MoNb4PSi2 in I4/mcm by r2SCAN => shear elastic modulus 114 GPa, Young modulus 291 GPa
CsTlGe2Te4 in P21/c, (100) surface by r2SCAN+rVV10 => surface energy per unit area 0.23 J/m²
InTi2O5 in P2/m by revTPSS => total magnetic moment per atom 0.00 μB/atom
RbLi2I2Br in Imm2 by r2SCAN+rVV10 => total magnetic moment per atom 0.00 μB/atom